r²SCAN+rVV10 predicts that Ag2CdSiTe2Se2 in C2 has a volume of 28.1 A^3/atom.
r2SCAN gives orthorhombic Ga3Pt5 in Cmmm a mass per unit volume of 16.53 g/cm^3, a formation energy with respect to competing phases of 23 meV/atom, an energy of cohesion of 5.20 eV atom⁻¹ and a Fermi-level density of states of 0.31 per eV per atom.
r²SCAN+rVV10 predicts that 1T-hafnium diselenide in P-3m1 has a formation energy per atom of -1.54 eV atom⁻¹.
r2SCAN predicts that a single polonium impurity atom in tetragonal N5Nb4 in I4/m has a Nb-site substitutional solution enthalpy of Po of 5.62 eV, an E_sol(Po_Nb) at the solubility limit of 5.62 eV, a relaxation volume of Po on the Nb site of 10.8 Å^3 and a binding energy E_bind of the Po–vacancy pair (Po on the Nb sublattice) of 1.24 eV.
DD-RSH-CAM, as a correction to r²SCAN+rVV10 gives a (1 0 -1)-oriented surface of monoclinic BiCl5Hg4S2 in P21 (remark: about 0.4 eV more on a face of like energy) a DD-RSH-CAM electron affinity of 3.55 eV and an ionisation potential of the most stable crystal face calculated with DD-RSH-CAM of 7.35 eV.
r2SCAN gives tetragonal Cu2InO4 in I41/a a bulk elastic modulus of 176 GPa.
r2SCAN gives rhombohedral Al24CTi8 in R3m (no spin) a mass per unit volume of 3.41 g/cm^3, an energy of cohesion of 4.28 eV atom⁻¹ and a Fermi-level density of states of 0.484 per eV per atom.
HSE06 gives rhombohedral lead metaniobate in R3m a computed electronic band gap of 4.02 eV.
r2SCAN gives Ga2GeO5 in Pnnm an energy separation to the next conduction band at the CBM of 2.97 eV, a minimum splitting between the top two valence bands near the VBM of 0.00 eV, a minimum eigenvalue of the hole effective-mass tensor of 3.01 m0, a largest principal effective mass of holes of 17.41 m0, an abs(E_v↑ − E_v↓) of 0.00 eV and a VB1–VB2 splitting at the VBM of 0.16 eV.
r²SCAN+U predicts that triclinic C4Co4Na12NbO28P3 in P1 has a mass per unit volume of 3.21 g/cm^3 and a formation energy with respect to competing phases of 18 meV/atom.
r²SCANh predicts that monoclinic Bi2O7Si2 in C2/m has a formation energy per atom of -2.24 eV atom⁻¹.
HSE06 predicts that MnIn7V8O32 in P-1 has a computed electronic band gap of 3.04 eV.
r²SCAN+rVV10 predicts that rhombohedral Bi2InS4 in R-3m has a magnetic moment of 0.00 μ_B/atom.
r2SCAN gives rhombohedral ordered Zr0.75Ti0.25C in R-3m an elongation of the equilibrium morphology of 1, a flatness of the equilibrium crystal shape of 1, a percentage of total facet area from the dominant form in the equilibrium morphology of 100 %, a weighted surface energy of the Wulff shape of 1.669 J/m^2, a nanoparticle formation energy (size 5 nm) of -0.759 eV atom⁻¹ and a particle sphericity from the Wulff construction of 0.81.
r2SCAN predicts that Sr2Pt4P3 in I-4m2 has a bulk elastic modulus of 128 GPa.
r²SCAN+U gives triclinic F48GeMn23 in P1 a bandgap calculated with spin–orbit coupling (SOC) of 3.76 eV.
r²SCAN+rVV10 predicts that beta-potassium bismuth sulfide has a modulus of rigidity of 27 GPa and a Young's modulus of 67 GPa.
r2SCAN predicts that a (11-22)-oriented surface of NiAs-type CuSn (remark: on (11−22), N next to Sn, H to Cu) has a DFT-r2SCAN reaction barrier for NH3 dissociation from the adsorbed molecular precursor of 1.72 eV, a ΔE‡_diss from NH3(g) (r²SCAN) of 1.05 eV, an energy of dissociatively adsorbed NH3 with adjacent fragments, using the r²SCAN functional of 0.56 eV and a r2SCAN TS energy for NH3 dissociation relative to the gas-phase molecule and clean surface of 1.052 eV.
r²SCAN+rVV10 predicts that rhombohedral arsenic selenide (As2Se3) in R-3m (no spin) has a mass per unit volume of 5.56 g/cm^3 and an energy of cohesion of 2.94 eV atom⁻¹. As measured, As2Se3 (monoclinic, P21/c) has a density of 4.85 g/cm³ (single crystal, 293 K). As measured, As2Se3 (phase not stated) has a cohesive energy of 2.93 eV per atom (heats of formation).
r²SCAN+U+rVV10 gives perovskite calcium titanium oxide in Pnma a mass per unit volume of 4.07 g/cm^3 and a formation energy with respect to competing phases of -40 meV/atom. Experimentally, CaTiO3 (Pnma) has a density of 4.1 g/cm³ (orthorhombic phase II, 298 K).
r2SCAN gives monoclinic Ca4N4Si in P21/c a mass per unit volume of 3.04 g/cm^3, a formation energy with respect to competing phases of -8 meV/atom and an energy of cohesion of 4.83 eV atom⁻¹.
HSE06 gives RbLiS in P4/nmm a computed direct band gap of 4.03 eV.
r²SCAN+rVV10 predicts that orthorhombic Cs2Se2 in Immm has a modulus of rigidity of 2 GPa and a Young's modulus of 6 GPa.
r²SCAN+U with 0 eV on V predicts that a (10-14)-oriented surface of rhombohedral CaO2V in R-3m (on: anion, u: V 0) has an E_ads(H) on an anion of 1.42 eV.
r2SCAN gives triclinic Ag16Hg7O32Si8Ti in P1 a mass per unit volume of 7.13 g/cm^3, a formation energy with respect to competing phases of 80 meV/atom and an energy of cohesion of 4.20 eV atom⁻¹.
HSE06, as a correction to r²SCAN gives a (0 1 0)-oriented surface of orthorhombic BiCdClS2 in Pnma a HSE06 depth of the valence band maximum below the vacuum level of 6.39 eV and an EA (HSE06) of 3.61 eV.
r2SCAN predicts that ZrNbW in Imma has a formation energy per atom of -0.03 eV atom⁻¹.
r²SCAN+rVV10 predicts that monoclinic Cu2Ga2S3Te in C2 has a volume of 20.3 A^3/atom.
r²SCAN+rVV10 gives orthorhombic Bi2Sc3Te in Cmcm a mass per unit volume of 7.06 g/cm^3, a formation energy with respect to competing phases of -8 meV/atom, an energy of cohesion of 4.42 eV atom⁻¹ and a Fermi-level density of states of 0.43 per eV per atom.
r²SCAN+U+rVV10 predicts that a (0 2 3)-oriented surface of monoclinic FeMg3O4 in C2/m has an E_surf of 1.23 J/m^2.
r²SCAN+rVV10 predicts that a (1 1 -1)-oriented surface of monoclinic AsBePSn in Cc (remark: may be polar) has an E_surf of 1.17 J/m^2.
r²SCAN+U gives tetragonal PZT 50/50 (Pb2ZrTiO6) in P4mm a formation energy per atom of -2.67 eV atom⁻¹.